{"formula": "hexagonal BeNaSb", "sg": "P-6m2, hexagonal", "xc": "MN12-L", "remark": "doubtful: the gap is so narrow that the bands may be inverted", "effective mass of electrons [m0]": 0.62}
{"formula": "monoclinic In3TeS2", "sg": "C2/m, monoclinic", "xc": "PBEsol+D3(BJ)", "effective mass of electrons [m0]": 0.10}
{"formula": "monoclinic PtSiS3", "sg": "C2/m, monoclinic", "xc": "rVV10", "effective mass of electrons [m0]": 0.50}
{"formula": "K2HgTe2", "sg": "I4/mmm", "xc": "rMGGAC", "effective mass of electrons [m0]": 0.41}
{"formula": "tetragonal AlAgSiO4", "sg": "I-4, tetragonal", "xc": "SG4", "effective mass of electrons [m0]": 0.44}
{"formula": "monoclinic IrNa4O4", "sg": "C2/m, monoclinic", "xc": "HSE06", "effective mass of electrons [m0]": 1.74}
{"formula": "K4H4TeS3", "sg": "P1", "xc": "rev-vdW-DF2", "effective mass of electrons [m0]": 0.36}
{"formula": "tetragonal Bi2Ag2O2SSe", "sg": "P4mm, tetragonal", "xc": "r2SCAN", "effective mass of electrons [m0]": 0.23}
{"formula": "Cd3STeSe", "sg": "Cm", "xc": "HISS", "effective mass of electrons [m0]": 0.14}
{"formula": "tetragonal BaNaOH", "sg": "P4/nmm, tetragonal", "xc": "revTPSS", "effective mass of electrons [m0]": 0.53}
{"formula": "Sn2Mn2S3Te", "sg": "Pm", "xc": "HSEsol", "remark": "doubtful", "effective mass of electrons [m0]": 0.40}
{"formula": "Zn3SbI3", "sg": "Pm", "xc": "LDA", "effective mass of electrons [m0]": 0.14}
{"formula": "monoclinic Cd2ZnHgSSe3", "sg": "Cm, monoclinic", "xc": "PBEsol", "remark": "doubtful: the gap is so narrow that the bands may be inverted", "effective mass of electrons [m0]": 0.04}
{"formula": "Na2ScGaS4", "sg": "I-4", "xc": "PBEsol", "effective mass of electrons [m0]": 0.86}
{"formula": "MgCu2SnTe4", "sg": "I-42m", "xc": "LMBJ", "remark": "doubtful", "effective mass of electrons [m0]": 0.31}
{"formula": "triclinic Rb3CsH4Se4", "sg": "P1, triclinic", "xc": "r2SCAN", "effective mass of electrons [m0]": 0.37}